Computed values

compound, space group, system, theory, remark, γ_surf [J/m^2], measured
Au2O3 (digold trioxide), "Fdd2, orthorhombic", "(010) surface plane, 12.8 Å thick layer", PBEsol, -, 1.30, -
AlIn2As3, "P3m1, trigonal", "(11-20) surface plane, 4.2 Å thick layer", PET-OMat-S (machine-learned potential), -, 0.41, -
NiW2, "I4/mmm, tetragonal", "(100) surface plane, 8.0 Å thick layer", PBE, -, 2.75, -
Ga2InP3, "Imm2, orthorhombic", "(010) surface plane, 11.8 Å thick layer", PBE, doubtful: it includes the strain energy of another functional's geometry, 0.70, -
BeNaAs, "P6_3/mmc, hexagonal", "(11-20) surface plane, 3.8 Å thick layer", PET-OMAD-S (machine-learned potential), -, 0.82, -
SnSiO4, "I4_1/amd, tetragonal", "(110) surface plane, 7.0 Å thick layer", rigid-ion Morse (force field), -, 2.15, -
MgTiAgTl, F-43m, "(110) surface, 12.0 Å film", r²SCAN, -, 0.90, -
NiRuSi4, "P4/mmm, tetragonal", "(101) surface plane, 9.5 Å thick layer", r²SCAN, -, 1.30, -
PdPtGe2, Pmn21, "(100) surface, 5.5 Å film", PBE, doubtful: it includes the strain energy of another functional's geometry, 1.11, -
rutile stannic oxide, -, "(001) surface plane, 4.8 Å thick layer", WC, -, 2.13, -
PtFeLaSi2, "I-4m2, tetragonal", "(100) surface plane, 6.1 Å thick layer", MACE-MPA-0 (machine-learned potential), -, 1.42, -
chalcopyrite zinc tin antimonide, -, "(110) surface plane, 4.5 Å thick layer", PET-OMAD-S (machine-learned potential), -, 0.46, -
fluorite-type strontium fluoride, -, "(111) surface plane, 13.3 Å thick layer", PBEsol, -, 0.38, "surface energy = 0.42 J/m² (single crystal, (111) face, cleavage)"
SrLa, P-6m2, "(11-20) surface, 5.8 Å film", PBEsol, -, 0.61, -
YGe3, Cmcm, "(001) surface, 3.9 Å film", PET-OMAD-S (machine-learned potential), -, 0.98, -
MnCdTe2, "P3m1, trigonal", "(11-20) surface plane, 6.8 Å thick layer", PBE, not the ground state; doubtful: it includes the strain energy of another functional's geometry, 0.28, -
NiPd, "P-3m1, trigonal", "(10-10) surface plane, 6.9 Å thick layer", LDA, doubtful: it includes the strain energy of another functional's geometry, 2.11, -
cerussite (lead carbonate), "Pnma, orthorhombic", "(010) surface plane, 10.5 Å thick layer", PBE, -, 0.31, -
Mo5Ti, "P4/mmm, tetragonal", "(101) surface plane, 12.0 Å thick layer", PBE, -, 3.01, -
Co, Fm-3m, "(111) surface, 4.0 Å film", revPBE, doubtful: it includes the strain energy of another functional's geometry, 2.24, Co (Fm-3m): mean surface energy = 1.95 J/m² (solid at melting point)
Mg3ZnS4, P-6m2, "(11-20) surface, 6.3 Å film", MACE-MPA-0 (machine-learned potential), -, 0.54, -
zinc-blende gallium antimonide, "F-43m, cubic", "(110) surface plane, 8.8 Å thick layer", PBE+D3(BJ), doubtful: it includes the strain energy of another functional's geometry, 0.65, -
NiS, Fm-3m, "(001) surface, 18.6 Å film", LDA, doubtful: it includes the strain energy of another functional's geometry, 0.87, -
B2 LiMg, -, "(110) surface plane, 19.4 Å thick layer", PET-OMat-S (machine-learned potential), -, 0.61, -
Cd2SSe, R-3m, "(11-20) surface, 7.9 Å film", PET-MAD-S 1.6 (machine-learned potential), -, 0.61, -
LiNa3I4, "R-3m, rhombohedral", "(10-10) surface plane, 5.2 Å thick layer", PBE, -, 0.15, -
Cu2Pt, "P-3m1, trigonal", "(11-20) surface plane, 6.7 Å thick layer", EAM (force field), -, 2.31, -
CrSb2, Pnnm, "(001) surface, 4.7 Å film", PBEsol, not the ground state, 0.86, -
Mo3KS3, "P6_3/m, hexagonal", "(0001) surface plane, 4.4 Å thick layer", LDA, -, 1.23, -
AlInN2, "P3m1, trigonal", "(11-20) surface plane, 8.3 Å thick layer", PBEsol, -, 1.51, -
Y2LuLaO6, "Cm, monoclinic", "(010) surface plane, 5.5 Å thick layer", r²SCAN, -, 1.55, -
CsCl (cesium chloride), "Pm-3m, cubic", "(110) surface plane, 16.8 Å thick layer", PET-OMat-S (machine-learned potential), -, 0.14, -